the reaction Rh(hfac)(CO)2* → Rh(CF3C(O)CC(CF3)O)(CO)2* + H* on Rh(211) precovered with 5.6 Al per nm², 1.78 nm² cell, hfac: hexafluoroacetylacetonate by optB88-vdW//rev-vdW-DF2 (remark: the same calculation in rev-vdW-DF2 missed its lab check on clean surfaces' barriers; the barrier may be too low, as DFT didn't follow the whole path) => transition-state energy referenced to the vapor-phase reactant -3.23 eV
dissociation of adsorbed HCOOH to adsorbed HCO and OH on the Mo(110) surface with C6H6 preadsorbed at a coverage of 1.7 nm⁻², in-plane cell area 1.75 nm² by optB88-vdW//rev-vdW-DF2 (remark: the same calculation in rev-vdW-DF2 missed its lab check on clean surfaces' barriers; any barrier to entering the layer is left out) => transition-state energy referenced to the vapor-phase reactant -1.61 eV